Calculated properties

| Formula | Space group | System | Functional | Binding energy from the Fermi level [eV] |
|---|---|---|---|---|
| α-SnO | P4/nmm | O 1s level | HSE06 | 529.33 |
| Ga4As3N | P-43m | As 3d5/2 level | HSE06 | 39.83 |
| anti-ThCr2Si2-type Gd2BiO2 | - | Gd 3d5/2 level | HSE06 | 1182.59 |